Calculated properties

Formula; System; Theory; Remark; Result
bare Co(0001) surface; ordered monolayer of the amine C12H27N (R-NH2 → RNH2*, R = dodecyl), 4.76 molecules/nm², 1 per cell; r2SCAN+rVV10 on rev-vdW-DF2 geometries; "not checked against measurements; uncertain by about 0.2 μB"; coating-induced spin moment change of the ferromagnetic slab 0.0 μB per molecule
NH₂-terminated α-cristobalite SiO₂(101) (4.9 NH₂/nm²); HfCl4 adsorbed, 1.63 nm² surface unit cell; transition-state theory on r2SCAN+rVV10; "not checked against measurements; the slab has a lower form; the surface is metastable, as it has a lower form"; "Ea(molecular desorption, 250 °C) in the Arrhenius rate law 1.61 eV; log10 of the frequency factor for molecular desorption in s⁻¹ at 250 °C 17.6; log10(k_des/s⁻¹) for molecular desorption at 150 °C -1.6; log10(k_des/s⁻¹) for molecular desorption at 250 °C 2.1; log10(k_des/s⁻¹) for molecular desorption at 350 °C 4.6; log10(k_des/s⁻¹) for molecular desorption at 450 °C 6.3"